the reaction HCOO* → CO2* + H* on Mo(321)
functional: RPBE//rev-vdW-DF2
remark: not checked against measurements
energy of reaction with all species adsorbed separately: -0.02 eV

transfer of an hfac ligand from adsorbed Zn(C2H5)(hfac) to the Ru(0001) surface to leave adsorbed Zn(C2H5), hfac: hexafluoroacetylacetonate
functional: rev-vdW-DF2
remark: this method puts whole depositions too far uphill
energy of reaction with all species adsorbed separately: -0.07 eV